Computed values

Sc-Cu-Zn compound Sc2Cu2Zn3 (space group C2/m, monoclinic) by PET-OMat-S (machine-learned potential) → lowest q = 0 optical phonon frequency ν_opt (minus sign if imaginary) 89.76 cm⁻¹
Hf-Ir-Sn compound HfIrSn (space group F-43m, cubic) by PBEsol → lowest q = 0 optical phonon frequency ν_opt (minus sign if imaginary) 141.4 cm⁻¹
Sc-Ru-Pt compound Sc3RuPt2 (space group P4/mmm, tetragonal), Vac(Pt)[0], periodic cell with 24 atoms by PBEsol → average DOS within approximately ±0.4 eV of the Fermi level 0.504 states/eV per atom
cadmium mercury sulfide CdHg2S3 (space group Cc, monoclinic), (010) slab, 6.2 Å thick film by r2SCAN → valence band maximum below the vacuum level 5.81 eV
tin germanide SnGe3 (space group I-42d, tetragonal), (110) slab, 10.4 Å film with H-terminated surfaces by HSE06 → computed E_g (direct) 1.481 eV
zirconium titanium nitride ZrTiN (space group C2/m, monoclinic), (010) slab, 9.5 Å thick film by HSEsol → WF 3.13 eV
barium magnesium iron oxide Ba3MgFe2O9 (space group P-3m1, trigonal) by HSE06 → computed widest gap in the density of states around E_F 1.085 eV, computed energy of the lowest unoccupied state relative to the highest occupied state 1.085 eV, largest on-site spin moment 2.802 Bohr magnetons
Zr-Mo-W compound Zr10MoW (space group P-1, triclinic) by PBEsol → cell volume per atom 20.9 A^3/atom
silver hafnium fluoride Ag3HfF7 (space group Cm, monoclinic), Cl(F) (site 2 of 5), 3.57% Cl-doped by DD-r2SCANH → computed widest gap in the density of states around E_F 4.982 eV, computed energy of the lowest unoccupied state relative to the highest occupied state 4.982 eV
Ru-Ni-Cu compound Ru2NiCu (space group P4/mmm, tetragonal), Vac(Cu)[0], periodic cell with 36 atoms by r2SCAN+SOC → average DOS within approximately ±0.4 eV of the Fermi level 1.179 states/eV per atom
hafnium rhodium silicide HfRhSi (space group Pnma, orthorhombic), (001) slab, 11.1 Å thick film by HSE06 → average DOS within approximately ±0.2 eV of the Fermi level 0.593 states/eV per atom
lutetium sulfide LuS2 (space group C2/m, monoclinic) by MACE-MPA-0+D3(BJ) (machine-learned potential) → cell volume per atom 21.1 A^3/atom
ZnIn2SiO6 (space group R-3, rhombohedral), Ga(Zn), 1 out of 4 by r2SCAN → computed widest gap in the density of states around E_F 2.221 eV, computed energy of the lowest unoccupied state relative to the highest occupied state 0.000 eV
Mg-Ag-Zn compound Mg5AgZn2 (space group Fmmm, orthorhombic) by r2SCAN → average DOS within approximately ±0.4 eV of the Fermi level 0.300 states/eV per atom
Mg-Pt-Ag compound Mg6Pt5Ag (space group P2/m, monoclinic), (001) slab, 6.8 Å thick film by PET-OMAD-S (machine-learned potential) → surface formation energy 1.25 J m-2
Cd2GeSe4 (space group I-4, tetragonal), O(i)[0], 35 atoms per supercell, pure elements as reference by LDA (remark: doubtful: it includes the strain energy of another functional's geometry) → formation enthalpy -0.93 eV